{"formula": "La3Nb2N6", "sg": "I4/mmm", "xc": "r²SCAN", "300 K resistivity of 8-nm-wide square nanowires calculated with the r²SCAN functional [μΩ-cm]": 52.9}
{"formula": "KHg2-type Al2Sr", "xc": "r²SCAN", "300 K resistivity of 8-nm-wide square nanowires calculated with the r²SCAN functional [μΩ-cm]": 42.0}
{"formula": "LiLuPd2", "sg": "P4/mmm", "xc": "r²SCAN", "300 K resistivity of 8-nm-wide square nanowires calculated with the r²SCAN functional [μΩ-cm]": 15.2}
{"formula": "antiperovskite La3InN", "sg": "Pm-3m", "xc": "r²SCAN", "300 K resistivity of 8-nm-wide square nanowires calculated with the r²SCAN functional [μΩ-cm]": 58.1}
{"formula": "BeCaSi", "sg": "P-6m2, no. 187", "xc": "r²SCAN", "300 K resistivity of 8-nm-wide square nanowires calculated with the r²SCAN functional [μΩ-cm]": 49.0}
{"formula": "BaPtSb", "sg": "P-6m2, no. 187", "xc": "r²SCAN", "300 K resistivity of 8-nm-wide square nanowires calculated with the r²SCAN functional [μΩ-cm]": 41.2}
{"formula": "Li2Pd", "sg": "P-3m1, no. 164", "xc": "r²SCAN", "300 K resistivity of 8-nm-wide square nanowires calculated with the r²SCAN functional [μΩ-cm]": 7.8}
{"formula": "CaGaN", "sg": "P4/nmm, no. 129", "xc": "r²SCAN", "300 K resistivity of 8-nm-wide square nanowires calculated with the r²SCAN functional [μΩ-cm]": 21.4}